Within GGA-PBEsol, silicon atoms randomly occupying molybdenum lattice sites in MoSi₂ [I4/mmm] (5.8 defects per 100 lattice sites, i.e. 17% of the Mo sublattice) is found to have a typical Mo–Mo nearest-neighbor distance of 3.17 Å, a typical nearest-neighbor distance from Mo to Si of 2.57 Å and a typical Si–Si nearest-neighbor distance of 2.53 Å.